Computed values

Formula & Case & Functional & Remark & Minimum bond distance r_min(Ge–Ge) [Å] & Upper end of the Ge–Ge bond-length range [Å] & Bond length between surface Ge and adsorbate Cl [Å] \\
\hline
adsorbate-free Ge(100) with buckled Ge-Ge dimers in a p(2×2) arrangement & surface Ge atom (bonded to 3 Ge, and to Cl of the adsorbate; 0.5 Å below the adsorbate-free surface's top heavy atom) beside reacted SiH2Cl2 (split into ClH2Si (on Ge) and Cl (on Ge)), areal coverage of 0.78 per square nanometer & r2SCAN+rVV10 & other products may be lower & 2.46 & 2.50 & 2.20 \\